* gallium aluminum arsenide (Ga7AlAs8) (F-43m, No. 216), Ag-for-Ga substitution, ordered alloy, 24g Wyckoff site, 4-fold As coordination, average bond length 2.46 Å: r²SCAN shortest Ag–As bond length, q = 0 2.51 angstrom, magnitude of the Ag displacement from its lattice site for defect charge 0 0.01 angstrom, shortest Ag–As bond length, q = -1 2.51 angstrom, magnitude of the Ag displacement from its lattice site for defect charge -1 0.02 angstrom, shortest Ag–As bond length, q = -2 2.50 angstrom, magnitude of the Ag displacement from its lattice site for defect charge -2 0.04 angstrom